Relaxed structures from a DFT study of C on Si's site near the interface of SiO2 on 4H-SiC(11-20)

They can include metastable forms and reference structures, such as a clean host or a free molecule. Learned potentials proposed many of the starting structures, and made any amorphous part.

A periodic cell (C81H4O57Si105, charge +1, net moment 1 μB), relaxed in r2SCAN:
247
Lattice="10.6618 0 0 0 10.0772 0 0.455 0.5969 26.1351" pbc="T T T"
C 8.101 2.123 0.524
Si 2.801 0.165 0.619
C 2.817 2.086 0.59
C 6.416 9.528 0.612
Si 8.117 0.221 0.709
Si 4.568 5.195 0.715
C 4.548 7.085 0.657
C 10.047 7.229 0.738
Si 6.34 7.632 0.657
Si 1.014 2.64 0.765
Si 6.328 2.733 0.767
C 0.93 4.537 0.779
C 6.334 4.604 0.817
Si 9.919 5.361 0.785
C 1.084 9.521 0.756
Si 1.172 7.677 0.884
Si 9.018 2.738 2.135
Si 0.123 0.179 2.221
Si 5.446 0.158 2.157
Si 3.695 2.676 2.183
C 3.682 4.56 2.241
C 7.267 7.116 2.22
Si 3.716 7.72 2.245
Si 9.044 7.779 2.228
C 3.673 9.624 2.195
C 9.011 9.666 2.229
C 5.46 2.046 2.26
C 0.117 2.063 2.263
C 9.025 4.629 2.275
Si 1.909 5.17 2.286
Si 7.247 5.232 2.306
C 1.98 7.04 2.371
Si 2.799 0.174 3.744
C 2.793 2.066 3.744
C 8.133 2.096 3.726
C 6.355 9.623 3.725
Si 8.126 0.203 3.755
Si 1.011 2.686 3.792
Si 6.35 2.689 3.781
C 1.015 4.568 3.822
C 6.348 4.579 3.817
Si 4.576 5.206 3.779
Si 9.909 5.22 3.81
C 4.609 7.106 3.775
C 9.913 7.122 3.784
Si 1.034 7.726 3.819
Si 6.377 7.74 3.759
C 1.026 9.616 3.765
Si 0.132 0.174 5.304
Si 5.463 0.173 5.28
C 0.129 2.064 5.33
C 5.464 2.066 5.32
Si 3.685 2.688 5.291
Si 9.017 2.7 5.294
C 3.688 4.578 5.322
C 9.019 4.587 5.349
Si 1.913 5.208 5.338
Si 7.242 5.215 5.335
C 1.92 7.104 5.349
C 7.251 7.111 5.31
Si 3.698 7.729 5.303
Si 9.021 7.741 5.31
C 3.688 9.618 5.294
C 9.012 9.632 5.303
Si 2.799 0.17 6.833
Si 8.126 0.182 6.837
C 2.798 2.064 6.84
C 8.129 2.076 6.85
C 4.583 7.103 6.844
Si 6.357 7.733 6.835
C 6.351 9.622 6.834
Si 1.02 2.688 6.862
Si 6.351 2.692 6.855
C 1.024 4.577 6.881
C 6.356 4.581 6.876
Si 4.58 5.209 6.852
Si 9.913 5.217 6.878
C 9.912 7.112 6.854
Si 1.027 7.732 6.863
C 1.02 9.619 6.853
C 5.463 2.066 8.402
C 10.79 2.067 8.414
Si 3.683 2.682 8.378
Si 9.02 2.697 8.393
C 3.693 4.571 8.4
C 9.028 4.586 8.443
Si 1.915 5.207 8.406
Si 7.253 5.215 8.396
C 1.917 7.103 8.402
C 7.247 7.108 8.381
Si 3.692 7.724 8.37
Si 9.02 7.74 8.372
C 3.684 9.612 8.381
C 9.011 9.629 8.385
Si 5.46 10.249 8.373
Si 10.791 10.252 8.386
C 2.787 2.051 9.912
Si 6.347 2.679 9.945
C 6.38 4.568 9.944
Si 4.59 5.199 9.926
C 4.583 7.091 9.902
C 9.923 7.118 9.906
Si 1.032 7.734 9.925
Si 6.352 7.734 9.9
C 1.011 9.62 9.936
C 6.345 9.623 9.921
Si 2.79 10.235 9.916
Si 8.126 10.25 9.923
C 8.137 2.09 9.95
Si 1.014 2.68 9.955
C 1.025 4.569 9.96
Si 9.933 5.244 9.966
Si 3.666 2.655 11.443
C 7.252 7.104 11.434
Si 3.698 7.697 11.431
Si 9.026 7.707 11.42
C 5.442 2.053 11.489
C 10.776 2.075 11.531
Si 9.014 2.708 11.499
C 3.715 4.54 11.466
Si 1.944 5.196 11.465
Si 7.218 5.228 11.475
C 1.917 7.079 11.457
C 3.671 9.582 11.46
C 9.006 9.593 11.463
Si 5.435 10.239 11.457
Si 10.776 10.235 11.477
C 9.1 4.681 11.633
C 2.746 1.985 12.933
C 9.509 5.362 12.922
C 4.641 7.016 12.905
C 8.073 2.026 12.971
Si 6.323 2.662 13.044
C 6.379 4.553 13.014
Si 4.597 5.139 13.015
C 9.844 6.868 12.96
Si 1.052 7.639 13.015
Si 6.366 7.736 12.953
C 0.963 9.541 13.013
C 6.298 9.618 12.993
Si 2.752 10.177 13
Si 8.076 10.207 12.981
Si 1.034 2.689 13.081
C 1.333 4.531 13.081
C 9.137 4.699 14.222
Si 8.998 2.761 14.341
Si 3.853 7.655 14.409
C 8.989 9.511 14.438
Si 3.578 2.564 14.462
Si 7.265 5.306 14.465
C 7.237 7.147 14.506
C 2.066 7.175 14.542
Si 8.996 7.66 14.505
C 3.714 9.493 14.496
Si 10.688 10.184 14.516
C 5.366 2.01 14.584
C 10.708 2.016 14.584
C 3.784 4.469 14.62
Si 2.066 5.299 14.636
Si 5.443 10.196 14.591
H 8.486 9.83 15.361
H 2.866 2.069 15.655
O 4.755 7.221 15.74
O 8.394 2.469 15.841
O 0.982 5.011 15.81
Si 10.059 5.345 15.796
O 9.739 6.944 15.809
O 3.061 9.441 15.824
O 6.193 9.44 15.846
O 5.482 2.636 15.909
O 6.524 4.922 15.853
O 0.561 9.453 15.87
O 10.938 2.4 15.997
Si 5.05 4.237 16.022
Si 6.281 7.796 15.998
Si 1.775 8.382 15.98
Si 9.6 2.852 16.888
O 9.519 4.481 17.053
O 1.647 7.558 17.346
O 4.427 4.612 17.442
O 6.947 7.441 17.429
O 9.512 2.161 18.3
Si 7.175 8.083 18.925
Si 4.581 4.279 19.016
Si 1.735 7.768 18.951
O 8.614 8.84 18.953
O 5.867 9.015 19.133
O 3.308 8.051 19.187
O 3.96 2.839 19.302
O 0.631 8.89 19.33
O 6.148 4.275 19.38
O 3.771 10.445 19.601
O 1.421 6.45 19.842
Si 4.418 9.015 19.846
Si 9.289 2.126 19.904
O 3.796 5.361 19.894
Si 9.84 9.198 19.978
Si 3.303 1.731 20.249
O 1.704 1.935 20.248
O 7.216 7.045 20.151
O 7.751 2.408 20.263
O 9.722 0.668 20.375
O 10.188 3.213 20.684
Si 6.869 3.676 20.706
Si 2.496 5.687 20.799
Si 0.999 2.954 21.288
O 1.799 4.356 21.367
O 7.745 4.845 21.371
O 9.726 8.427 21.382
O 4.592 8.633 21.403
Si 7.19 6.337 21.61
O 3.707 1.762 21.809
O 5.762 3.268 21.783
O 3.028 6.592 22.036
O 5.671 6.359 22.179
Si 4.417 7.362 22.39
Si 4.981 2.195 22.683
O 8.134 7.001 22.738
O 0.993 2.302 22.779
Si 8.998 8.362 22.816
O 5.903 0.92 22.979
O 7.996 9.583 23.13
Si 7.193 0.665 23.92
O 8.075 2.031 23.929
O 4.414 7.9 23.909
O 10.037 3.782 24.048
O 10.145 8.288 23.962
O 4.518 2.87 24.062
Si 0.852 3.135 24.158
O 2.22 4.022 24.337
O 7.586 4.567 24.437
Si 8.641 3.31 24.744
Si 3.629 3.667 25.127
Si 3.961 8.357 25.378
Si 10.305 8.985 25.403
O 6.474 10.475 25.379
O 4.316 5.094 25.531
Si 7.766 5.8 25.505
O 7.448 7.424 25.464
O 0.971 9.959 25.529
O 3.872 9.996 25.482
O 9.151 10.119 25.527
O 0.756 2.456 25.633
H 6.011 2.888 25.741
O 9.374 5.653 25.688
O 2.474 7.746 25.704
H 1.912 5.532 26.044

A periodic cell (C81H4O57Si105, charge +1, net moment 1 μB), relaxed in r2SCAN:
247
Lattice="10.6618 0 0 0 10.0772 0 0.455 0.5969 26.1351" pbc="T T T"
C 8.099 2.12 0.523
Si 2.8 0.163 0.622
C 2.815 2.084 0.589
C 6.414 9.525 0.612
Si 8.115 0.218 0.711
Si 4.566 5.193 0.718
C 4.547 7.083 0.662
C 10.046 7.227 0.741
Si 6.338 7.629 0.659
Si 1.011 2.637 0.763
Si 6.325 2.729 0.766
C 0.927 4.534 0.778
C 6.331 4.601 0.815
Si 9.916 5.358 0.781
C 1.084 9.519 0.76
Si 1.172 7.674 0.887
Si 9.015 2.734 2.133
Si 0.121 0.176 2.224
Si 5.443 0.154 2.159
Si 3.691 2.673 2.184
C 3.679 4.556 2.242
C 7.265 7.112 2.222
Si 9.042 7.775 2.232
C 3.671 9.621 2.199
C 9.009 9.662 2.231
C 5.456 2.042 2.259
C 0.114 2.059 2.261
C 9.021 4.625 2.268
Si 1.906 5.166 2.287
Si 7.243 5.228 2.304
Si 3.714 7.717 2.25
C 1.978 7.036 2.374
Si 2.797 0.17 3.748
C 2.789 2.062 3.744
C 8.129 2.09 3.722
C 6.353 9.618 3.728
Si 8.123 0.197 3.757
Si 1.008 2.682 3.792
Si 6.346 2.685 3.78
C 1.011 4.564 3.822
C 6.343 4.575 3.814
Si 4.572 5.202 3.781
Si 9.905 5.216 3.802
C 4.607 7.102 3.78
C 9.91 7.117 3.787
Si 1.031 7.722 3.823
Si 6.375 7.735 3.763
C 1.023 9.612 3.769
Si 0.13 0.169 5.309
Si 5.461 0.168 5.284
C 0.124 2.06 5.33
C 5.459 2.061 5.319
Si 3.68 2.684 5.293
Si 9.012 2.693 5.288
C 3.682 4.575 5.323
C 9.012 4.58 5.332
Si 1.908 5.205 5.339
Si 7.236 5.209 5.332
C 7.249 7.105 5.315
Si 3.696 7.726 5.309
Si 9.02 7.735 5.316
C 3.685 9.614 5.299
C 9.011 9.625 5.306
C 1.918 7.1 5.354
Si 2.796 0.169 6.839
Si 8.125 0.169 6.842
C 2.791 2.063 6.842
C 8.122 2.063 6.839
Si 6.356 7.727 6.843
C 6.349 9.614 6.839
Si 1.013 2.686 6.864
Si 6.344 2.685 6.854
C 1.016 4.575 6.882
C 6.345 4.574 6.869
Si 4.572 5.207 6.856
Si 9.905 5.208 6.855
C 4.582 7.102 6.851
C 9.912 7.103 6.862
Si 1.027 7.729 6.87
C 1.018 9.617 6.859
C 5.452 2.06 8.4
C 10.785 2.066 8.418
Si 3.674 2.686 8.379
Si 9.007 2.678 8.382
C 3.678 4.575 8.4
C 9.008 4.57 8.39
Si 1.909 5.21 8.409
Si 7.231 5.206 8.395
C 1.918 7.105 8.41
C 7.249 7.1 8.39
Si 3.695 7.728 8.38
Si 9.023 7.723 8.39
C 3.683 9.616 8.389
C 9.016 9.608 8.39
Si 5.46 10.243 8.38
Si 10.791 10.249 8.394
C 8.107 2.031 9.918
C 2.784 2.065 9.921
Si 6.332 2.678 9.94
C 6.323 4.57 9.931
Si 4.55 5.209 9.937
Si 9.925 5.207 9.912
C 4.59 7.102 9.915
C 9.935 7.092 9.935
Si 1.038 7.742 9.934
Si 6.367 7.725 9.917
C 1.015 9.628 9.944
C 6.343 9.611 9.934
Si 8.126 10.21 9.928
Si 2.794 10.251 9.925
Si 1.01 2.689 9.96
C 1.024 4.578 9.968
C 8.919 4.502 11.29
Si 8.993 2.66 11.442
Si 3.715 7.731 11.439
C 5.434 2.078 11.499
C 10.767 2.08 11.531
Si 3.652 2.694 11.453
C 3.654 4.579 11.504
Si 7.221 5.206 11.452
Si 1.88 5.253 11.504
C 1.939 7.128 11.469
C 7.286 7.093 11.459
Si 9.066 7.657 11.478
C 3.678 9.622 11.477
C 9.028 9.568 11.491
Si 10.79 10.248 11.49
Si 5.444 10.262 11.467
C 2.706 2.08 12.944
C 4.661 7.054 12.914
C 8.092 2.052 12.982
Si 6.336 2.693 13.045
C 6.391 4.577 13.019
Si 4.601 5.178 13.02
Si 1.118 7.734 13.032
Si 6.393 7.758 12.959
C 0.997 9.608 13.033
C 6.317 9.644 13.001
Si 8.099 10.221 13.002
Si 2.761 10.254 13.01
Si 0.973 2.758 13.092
C 0.899 4.732 13.107
C 10.037 6.905 13.095
C 10.199 5.397 13.337
C 9.235 4.724 14.294
Si 9.036 2.788 14.358
Si 7.346 5.345 14.438
Si 3.887 7.705 14.418
Si 3.568 2.613 14.468
C 7.277 7.186 14.504
C 3.733 9.547 14.5
C 9.018 9.538 14.468
Si 10.714 10.218 14.537
C 10.723 2.032 14.608
C 5.361 2.054 14.577
C 3.743 4.52 14.609
C 2.107 7.234 14.566
Si 9.035 7.685 14.551
Si 5.464 10.238 14.595
Si 2.041 5.379 14.682
H 8.516 9.867 15.388
H 2.868 2.111 15.665
O 4.789 7.269 15.746
O 6.543 4.964 15.808
O 3.09 9.504 15.834
O 6.221 9.481 15.847
O 8.399 2.509 15.852
O 5.47 2.696 15.895
O 1.022 5.083 15.912
Si 10.086 5.371 15.941
O 9.711 6.954 15.899
O 0.583 9.487 15.894
O 0.283 2.459 16.011
Si 5.061 4.302 16.001
Si 6.319 7.835 15.995
Si 1.815 8.439 16
Si 9.599 2.854 16.915
O 9.539 4.48 17.168
O 4.461 4.67 17.433
O 6.978 7.476 17.429
O 1.684 7.604 17.359
O 9.51 2.114 18.303
Si 7.202 8.104 18.931
Si 4.599 4.304 19.003
Si 1.761 7.798 18.966
O 8.64 8.861 18.965
O 5.895 9.034 19.148
O 3.331 8.078 19.212
O 3.96 2.869 19.272
O 0.655 8.917 19.35
O 6.163 4.282 19.379
O 3.811 10.474 19.597
O 1.44 6.468 19.835
Si 9.298 2.125 19.912
O 3.815 5.38 19.89
Si 4.446 9.042 19.862
Si 9.861 9.212 19.997
O 7.24 7.053 20.146
Si 3.32 1.759 20.232
O 1.719 1.949 20.234
O 7.761 2.415 20.266
O 9.735 0.678 20.414
O 10.204 3.228 20.662
Si 6.882 3.685 20.706
Si 2.514 5.702 20.793
Si 1.012 2.969 21.275
O 1.813 4.37 21.353
O 7.76 4.854 21.367
O 9.742 8.426 21.391
O 4.611 8.659 21.419
Si 7.203 6.346 21.606
O 3.717 1.794 21.795
O 5.778 3.281 21.787
O 3.042 6.61 22.029
O 5.683 6.373 22.169
Si 4.43 7.376 22.392
Si 4.989 2.208 22.681
O 8.142 7.004 22.741
O 0.998 2.316 22.766
Si 9.004 8.365 22.822
O 5.903 0.928 22.977
O 7.997 9.584 23.128
Si 7.191 0.665 23.919
O 8.075 2.03 23.929
O 4.422 7.899 23.915
O 10.035 3.78 24.045
O 10.149 8.289 23.968
O 4.521 2.877 24.06
Si 0.852 3.137 24.152
O 2.22 4.024 24.334
O 7.585 4.565 24.436
Si 8.64 3.308 24.744
Si 3.628 3.669 25.127
Si 3.963 8.355 25.383
Si 10.306 8.985 25.409
O 6.474 10.471 25.378
O 4.312 5.096 25.533
Si 7.763 5.798 25.504
O 7.444 7.422 25.465
O 0.971 9.959 25.534
O 3.871 9.994 25.486
O 9.15 10.118 25.528
O 0.756 2.455 25.627
H 6.009 2.881 25.741
O 9.372 5.654 25.682
O 2.474 7.745 25.707
H 1.91 5.53 26.044

A periodic cell (C81H4O57Si105, charge -1, net moment 1 μB), relaxed in r2SCAN:
247
Lattice="10.6618 0 0 0 10.0772 0 0.455 0.5969 26.1351" pbc="T T T"
C 8.099 2.115 0.523
Si 2.8 0.155 0.626
C 2.818 2.079 0.588
C 6.412 9.523 0.609
Si 8.115 0.21 0.716
Si 4.567 5.188 0.726
C 4.546 7.075 0.657
C 10.045 7.223 0.738
Si 6.335 7.628 0.666
C 1.082 9.514 0.75
Si 1.016 2.635 0.774
Si 6.324 2.723 0.776
C 0.928 4.531 0.778
C 6.332 4.595 0.821
Si 9.916 5.353 0.793
Si 1.171 7.669 0.89
Si 9.019 2.73 2.144
Si 5.443 0.141 2.161
Si 0.127 0.171 2.224
Si 3.692 2.668 2.193
C 3.68 4.551 2.242
C 7.266 7.108 2.217
Si 9.041 7.772 2.237
C 3.67 9.615 2.193
C 9.01 9.66 2.228
C 5.457 2.035 2.262
C 0.116 2.054 2.262
C 9.025 4.62 2.275
Si 1.906 5.162 2.293
Si 7.246 5.226 2.315
Si 3.72 7.716 2.255
C 1.978 7.033 2.371
Si 2.796 0.166 3.746
C 2.792 2.058 3.745
C 8.132 2.088 3.724
C 6.353 9.617 3.724
Si 8.121 0.195 3.768
Si 1.01 2.678 3.798
Si 6.349 2.682 3.79
C 1.013 4.56 3.821
C 6.348 4.573 3.818
Si 4.576 5.201 3.788
Si 9.907 5.213 3.817
C 4.606 7.098 3.777
C 9.909 7.113 3.782
Si 1.029 7.721 3.83
Si 6.372 7.736 3.761
C 1.024 9.609 3.759
Si 0.132 0.157 5.31
Si 5.467 0.168 5.29
C 0.127 2.054 5.328
C 5.462 2.06 5.321
Si 3.685 2.682 5.298
Si 9.015 2.692 5.302
C 3.688 4.571 5.322
C 9.018 4.579 5.347
Si 1.912 5.203 5.343
Si 7.241 5.209 5.345
C 1.92 7.095 5.346
C 7.249 7.105 5.309
Si 3.696 7.723 5.311
Si 9.023 7.735 5.32
C 3.687 9.612 5.294
C 9.012 9.624 5.303
Si 2.798 0.165 6.843
Si 8.123 0.171 6.841
C 2.795 2.06 6.839
C 8.125 2.066 6.847
C 4.583 7.098 6.842
Si 6.356 7.729 6.847
C 1.02 9.613 6.85
C 6.35 9.615 6.832
Si 1.018 2.683 6.867
Si 6.349 2.686 6.862
C 1.025 4.572 6.876
C 6.355 4.574 6.878
Si 4.581 5.205 6.86
Si 9.912 5.209 6.883
C 9.91 7.103 6.857
Si 1.024 7.727 6.864
C 5.461 2.059 8.403
C 10.785 2.06 8.407
Si 3.682 2.681 8.383
Si 9.013 2.688 8.396
C 3.697 4.57 8.401
C 9.024 4.575 8.433
Si 1.92 5.203 8.406
Si 7.248 5.208 8.412
C 1.919 7.099 8.396
C 7.249 7.1 8.382
Si 3.696 7.724 8.378
Si 9.021 7.728 8.388
C 3.685 9.61 8.382
C 9.012 9.619 8.388
Si 5.46 10.238 8.38
Si 10.791 10.246 8.391
C 2.783 2.05 9.909
C 8.128 2.077 9.946
Si 1.01 2.679 9.949
Si 6.344 2.684 9.95
C 1.03 4.565 9.939
Si 4.583 5.2 9.943
C 4.589 7.092 9.904
C 9.927 7.099 9.912
Si 1.032 7.729 9.925
Si 6.362 7.727 9.909
C 1.012 9.616 9.929
C 6.345 9.618 9.925
Si 2.787 10.235 9.915
Si 8.129 10.239 9.934
C 6.379 4.571 9.961
Si 9.932 5.213 9.968
Si 3.651 2.673 11.441
C 7.274 7.097 11.438
Si 3.696 7.708 11.426
C 5.429 2.061 11.489
C 10.767 2.058 11.511
Si 9.02 2.715 11.484
C 3.661 4.556 11.479
Si 1.878 5.209 11.482
Si 7.294 5.208 11.492
C 1.926 7.094 11.451
Si 9.055 7.679 11.458
C 3.668 9.598 11.466
C 9.012 9.581 11.466
Si 5.433 10.248 11.461
Si 10.774 10.234 11.472
C 9.135 4.642 11.613
C 2.7 2.039 12.921
C 4.646 7.029 12.897
Si 6.381 7.734 12.943
C 8.076 2.029 12.977
Si 6.323 2.675 13.036
C 6.371 4.556 13.009
C 0.89 4.669 13.03
Si 4.587 5.152 12.997
C 9.94 5.221 12.964
C 9.952 6.898 12.982
Si 1.053 7.681 12.999
C 0.976 9.573 13.008
C 6.303 9.62 12.99
Si 2.743 10.218 12.996
Si 8.085 10.204 12.98
Si 0.973 2.739 13.057
C 9.159 4.668 14.282
Si 3.55 2.586 14.439
Si 8.995 2.763 14.362
Si 7.318 5.293 14.436
Si 3.853 7.667 14.394
C 9 9.499 14.436
C 7.259 7.145 14.487
C 2.069 7.195 14.529
Si 9.03 7.636 14.476
C 3.712 9.511 14.487
Si 10.69 10.19 14.504
C 5.34 2.026 14.562
C 10.699 2.008 14.577
C 3.705 4.491 14.573
Si 1.954 5.323 14.574
Si 5.441 10.21 14.575
H 8.499 9.817 15.359
H 2.852 2.082 15.637
O 4.764 7.236 15.727
O 0.983 5.04 15.847
O 6.488 4.952 15.811
Si 10.042 5.318 15.828
O 9.717 6.923 15.829
O 3.065 9.449 15.826
O 6.196 9.448 15.834
O 8.393 2.443 15.873
O 5.435 2.679 15.885
O 0.562 9.463 15.87
O 0.282 2.414 15.992
Si 5.006 4.285 15.963
Si 6.299 7.8 15.957
Si 1.776 8.392 15.954
Si 9.612 2.842 16.89
O 9.537 4.463 17.122
O 1.653 7.584 17.341
O 4.411 4.64 17.414
O 6.941 7.46 17.419
O 9.554 2.123 18.303
Si 1.732 7.784 18.934
Si 7.17 8.099 18.901
Si 4.573 4.29 18.973
O 8.61 8.857 18.96
O 5.866 9.035 19.139
O 3.304 8.053 19.206
O 3.973 2.841 19.276
O 0.632 8.908 19.338
O 6.136 4.297 19.365
O 3.757 10.45 19.604
O 1.411 6.465 19.83
Si 4.416 9.024 19.846
Si 9.294 2.126 19.893
O 3.779 5.35 19.877
Si 9.837 9.208 19.981
O 7.206 7.061 20.134
Si 3.308 1.749 20.234
O 1.71 1.961 20.243
O 7.753 2.429 20.227
O 9.707 0.672 20.406
O 10.182 3.214 20.689
Si 6.868 3.692 20.678
Si 2.488 5.699 20.779
Si 0.996 2.969 21.288
O 7.744 4.861 21.346
O 1.781 4.379 21.365
O 9.731 8.425 21.381
O 4.593 8.648 21.407
Si 7.183 6.351 21.589
O 3.718 1.784 21.794
O 5.777 3.276 21.77
O 3.026 6.604 22.016
O 5.665 6.366 22.161
Si 4.412 7.37 22.386
Si 4.992 2.21 22.676
O 8.122 7.011 22.722
O 0.999 2.31 22.775
Si 8.995 8.366 22.813
O 5.911 0.934 22.969
O 7.997 9.592 23.115
Si 7.198 0.672 23.919
O 8.082 2.036 23.921
O 4.405 7.894 23.907
O 4.522 2.883 24.05
O 10.04 3.779 24.048
O 10.135 8.284 23.962
Si 0.856 3.136 24.163
O 2.226 4.019 24.331
O 7.591 4.566 24.436
Si 8.644 3.309 24.756
Si 3.633 3.663 25.135
Si 3.96 8.348 25.386
Si 10.3 8.978 25.41
O 6.478 10.475 25.368
O 4.317 5.091 25.532
Si 7.762 5.794 25.516
O 7.442 7.415 25.463
O 0.966 9.951 25.518
O 3.87 9.987 25.48
O 9.145 10.114 25.522
O 0.761 2.453 25.631
H 6.012 2.887 25.743
O 9.372 5.647 25.689
O 2.47 7.74 25.701
H 1.91 5.529 26.046

A periodic cell (C81H4O57Si105, charge -2), relaxed in r2SCAN:
247
Lattice="10.6618 0 0 0 10.0772 0 0.455 0.5969 26.1351" pbc="T T T"
C 8.114 2.118 0.518
Si 2.815 0.158 0.616
C 2.84 2.082 0.575
C 6.428 9.524 0.615
Si 8.13 0.215 0.713
Si 4.582 5.193 0.721
C 4.561 7.083 0.653
C 10.058 7.226 0.733
Si 6.353 7.628 0.663
C 1.093 9.518 0.745
Si 1.033 2.639 0.767
Si 6.341 2.729 0.771
C 0.944 4.536 0.769
C 6.348 4.601 0.813
Si 9.93 5.356 0.785
Si 1.182 7.674 0.884
Si 9.032 2.736 2.142
Si 0.137 0.177 2.222
Si 5.458 0.156 2.166
Si 3.709 2.674 2.187
C 3.696 4.558 2.234
C 7.28 7.114 2.217
Si 9.057 7.777 2.235
C 3.684 9.623 2.188
C 9.024 9.665 2.223
C 5.473 2.044 2.255
C 0.132 2.062 2.255
C 9.039 4.627 2.264
Si 1.922 5.168 2.287
Si 7.26 5.229 2.312
Si 3.729 7.718 2.251
C 1.992 7.039 2.362
C 2.805 2.067 3.733
C 8.145 2.096 3.717
C 6.367 9.623 3.721
Si 2.811 0.174 3.75
Si 8.139 0.203 3.763
Si 1.022 2.688 3.798
Si 6.362 2.69 3.791
C 1.03 4.569 3.808
C 6.362 4.58 3.812
Si 4.59 5.206 3.788
Si 9.922 5.22 3.813
C 4.623 7.106 3.768
C 9.926 7.123 3.775
Si 1.047 7.726 3.824
Si 6.391 7.739 3.771
C 1.037 9.616 3.755
Si 0.143 0.177 5.312
Si 5.475 0.176 5.294
C 0.139 2.067 5.318
C 5.475 2.069 5.314
Si 3.696 2.692 5.3
Si 9.027 2.706 5.306
C 3.702 4.582 5.313
C 9.034 4.591 5.33
Si 1.925 5.21 5.341
C 1.934 7.107 5.338
C 7.265 7.113 5.306
Si 3.711 7.731 5.314
Si 9.036 7.742 5.321
C 3.699 9.621 5.285
C 9.022 9.635 5.294
Si 7.258 5.214 5.351
Si 2.807 0.176 6.843
Si 8.136 0.19 6.85
C 2.805 2.071 6.828
C 8.136 2.082 6.842
C 4.598 7.109 6.836
C 9.925 7.118 6.842
C 1.03 9.623 6.841
C 6.361 9.625 6.829
Si 1.025 2.698 6.871
Si 6.362 2.7 6.871
C 1.038 4.584 6.855
C 6.373 4.588 6.875
Si 4.6 5.213 6.867
Si 9.921 5.217 6.89
Si 1.039 7.733 6.873
Si 6.372 7.735 6.856
C 5.471 2.075 8.398
C 10.789 2.07 8.393
Si 3.692 2.697 8.387
Si 9.024 2.725 8.414
C 3.718 4.584 8.387
C 9.051 4.602 8.417
Si 1.934 5.204 8.402
Si 7.282 5.214 8.432
C 1.931 7.107 8.387
C 7.26 7.113 8.38
Si 3.705 7.729 8.384
Si 9.032 7.742 8.388
C 3.694 9.619 8.371
C 9.015 9.635 8.373
Si 5.47 10.257 8.39
Si 10.791 10.261 8.392
C 2.788 2.059 9.894
Si 1.014 2.694 9.946
C 1.058 4.554 9.89
C 4.605 7.106 9.896
C 9.929 7.128 9.891
Si 1.034 7.742 9.93
Si 6.378 7.729 9.93
C 1.015 9.634 9.919
C 6.353 9.626 9.92
Si 2.792 10.251 9.92
Si 8.13 10.269 9.933
C 8.132 2.098 9.953
Si 6.356 2.705 9.966
C 6.401 4.589 9.971
Si 4.604 5.207 9.955
Si 9.989 5.249 10.05
Si 3.647 2.702 11.437
C 3.665 4.576 11.445
C 1.948 7.119 11.43
Si 3.705 7.717 11.429
Si 9.063 7.719 11.443
C 9.003 9.611 11.444
C 5.428 2.069 11.482
C 10.757 2.077 11.497
Si 9.01 2.74 11.538
Si 1.831 5.235 11.456
C 7.281 7.105 11.453
C 3.674 9.611 11.45
Si 5.435 10.258 11.465
Si 10.768 10.263 11.473
C 9.132 4.636 11.577
Si 7.313 5.204 11.557
C 10.316 5.444 12.325
C 2.676 2.055 12.895
C 10.009 6.893 12.877
C 4.628 7.031 12.902
C 8.06 2.008 13.028
C 6.327 4.558 13.048
C 0.92 4.675 12.972
Si 4.553 5.148 12.997
Si 1.06 7.721 12.971
Si 6.372 7.717 12.969
C 0.979 9.599 12.994
C 6.285 9.614 12.992
Si 2.731 10.244 12.978
Si 8.073 10.192 12.989
Si 6.314 2.685 13.05
Si 0.934 2.769 13.06
Si 3.507 2.594 14.418
Si 9.042 7.5 14.447
Si 3.818 7.676 14.39
C 9.006 9.404 14.387
Si 8.9 2.717 14.518
Si 1.852 5.318 14.544
C 7.236 7.116 14.502
C 2.033 7.202 14.521
C 3.688 9.524 14.467
Si 10.657 10.185 14.492
C 5.303 2.044 14.559
C 10.67 2.005 14.572
C 3.613 4.496 14.553
Si 7.24 5.235 14.568
Si 5.421 10.221 14.58
C 8.838 4.494 14.678
H 8.506 9.7 15.32
H 2.831 2.068 15.618
O 4.712 7.299 15.741
O 0.889 5.023 15.807
O 3.011 9.482 15.79
O 6.179 9.458 15.832
O 5.418 2.738 15.858
O 6.235 5.119 15.895
Si 9.917 5.205 15.908
O 9.677 6.851 15.856
Si 6.276 7.801 15.946
Si 1.736 8.403 15.932
O 0.517 9.464 15.872
O 0.363 2.372 15.978
Si 4.852 4.311 15.966
O 8.494 2.129 16.056
Si 9.726 2.715 16.958
O 9.674 4.321 17.308
O 1.643 7.624 17.348
O 4.204 4.57 17.431
O 6.891 7.502 17.44
O 9.796 1.965 18.377
Si 1.706 7.788 18.936
Si 7.125 8.149 18.902
Si 4.499 4.236 18.963
O 8.579 8.883 18.987
O 3.298 7.978 19.239
O 5.821 9.098 19.156
O 4.086 2.72 19.283
O 6.065 4.367 19.335
O 0.616 8.922 19.373
O 3.585 10.373 19.679
O 1.361 6.476 19.841
Si 9.317 2.087 19.896
O 3.657 5.198 19.935
Si 4.372 9.003 19.859
O 7.761 2.481 20.049
Si 9.811 9.206 20.007
O 1.722 2.083 20.248
O 7.143 7.124 20.157
Si 3.294 1.737 20.253
O 9.634 0.643 20.528
Si 6.868 3.709 20.577
O 10.124 3.177 20.777
Si 2.406 5.698 20.809
Si 0.956 3.001 21.331
O 7.73 4.877 21.278
O 9.712 8.37 21.386
O 4.599 8.63 21.419
O 1.635 4.455 21.484
Si 7.152 6.35 21.571
O 5.843 3.225 21.715
O 3.724 1.792 21.811
O 3 6.613 22.018
O 5.637 6.324 22.165
Si 4.4 7.349 22.382
Si 5.023 2.22 22.65
O 8.082 6.99 22.734
O 1.018 2.282 22.797
Si 8.976 8.335 22.814
O 5.91 0.929 22.987
O 7.989 9.57 23.134
Si 7.201 0.663 23.922
O 8.091 2.024 23.927
O 4.412 7.877 23.908
O 4.569 2.932 24.019
O 10.122 8.267 23.965
O 10.056 3.772 24.052
Si 0.873 3.126 24.166
O 2.242 4.011 24.336
O 7.607 4.561 24.433
Si 8.657 3.301 24.749
Si 3.66 3.668 25.118
Si 3.973 8.347 25.378
Si 10.307 8.975 25.402
O 6.484 10.475 25.38
O 4.329 5.101 25.529
Si 7.779 5.795 25.505
O 7.459 7.42 25.463
O 0.975 9.952 25.515
O 3.881 9.987 25.472
O 9.157 10.115 25.521
O 0.774 2.449 25.636
H 6.028 2.89 25.739
O 9.39 5.655 25.677
O 2.481 7.744 25.698
H 1.924 5.53 26.034
